Simulation summary

Calculations on the F⁻ + TiCl⁺ ion-pair channel of gas-phase TiFCl under electron impact with PBE0-D3(BJ)//ωB97X-D3(BJ) (remark: not checked against measurements) yield a thermodynamic threshold (T = 0 K) of 10.07 eV.

With CCSD(T)//ωB97X-D3(BJ), we obtain for ReS2⁺ formation from gas-phase ReS3 (e⁻ + ReS3 → ReS2⁺ + S + 2e⁻) (remark: not checked against measurements; some of this molecule's thresholds have a large triples correction; a ground state's spin is unsure) a thermodynamic threshold (T = 0 K) of 13.26 eV.